DFT results

Task: estimate the r²SCAN result for ZnMnBaF₆ [P312].
Answer: maximum local spin moment 4.609 μ_B

Task: estimate the evGW@r2SCAN result for InAlO3 [R3c].
Answer: calculated E_g^dir 4.928 eV

Task: estimate the HISS result for Ga₂InBSb₄ [R3m].
Answer: calculated energy band gap 0.00 eV

Task: estimate the N12 result for SiSe₂ (silicon diselenide) [Ibam] (uniaxially strained by -0.75% along [100]).
Answer: directionally averaged hole effective mass (harmonic mean) 1.611 m_e